Task: estimate the LDA result for Cs2MgIBr3 in Immm (remark: doubtful: it includes the strain energy of another functional's geometry).
Answer: formation energy referenced to the I4/mmm phases of Cs₂MgBr₄ and Cs₂MgI₄ 32.59 meV per atom